First-principles data

Task: estimate the RPBE//rev-vdW-DF2 result for the reaction Rh(acac)(CO)2* → Rh(CO)2* + acac* on Rh(111) precovered with 15.9 Zn per nm² (1.57 nm² cell, acac: acetylacetonate) (remark: the saddle is mainly another motion than the bond's breaking; the reactant is unbound in this method, so this means little).
Answer: energy barrier for the surface reaction from the adsorbed initial state 0.60 eV

Task: estimate the rev-vdW-DF2 result for HCOOH* → COOH* + H* on Ru(10-15) precovered with 1.2 dmbd nm⁻² (1.69 nm² cell, dmbd: 2,3-dimethylbutadiene) (remark: this method missed its lab check on clean surfaces' barriers; an adsorbed state may be short-lived).
Answer: energy barrier for the surface reaction from the adsorbed initial state 0.48 eV

Q: What does rev-vdW-DF2 give for the reaction Ni(tmeda)Cl2* → Ni(tmeda)Cl* + Cl* on Ni/Si-terminated NiSi(111) precovered with 5.2 CH3 per nm² (1.54 nm² cell, tmeda: tetramethylethylenediamine) (remark: this method missed its lab check on clean surfaces' barriers; DFT didn't follow the whole path)?
A: The energy barrier for the surface reaction from the adsorbed initial state is 1.00 eV and the energy of the activated complex relative to the reactant in the gas phase is 0.39 eV.

Q: What does optB88-vdW//rev-vdW-DF2 give for the reaction H2O* → OH* + H* on Ir(211) precovered with 1.6 (Cp) per nm² (1.82 nm² cell) (remark: the same calculation in rev-vdW-DF2 missed its lab check on clean surfaces' barriers)?
A: The energy barrier for the surface reaction from the adsorbed initial state is 0.58 eV and the reverse activation barrier from the separately adsorbed products is 1.25 eV.